Calculated properties

Formula	Symmetry	Case	Theory	me* [mₑ]
YAgSSe	P21	at 8 GPa	AM05	0.55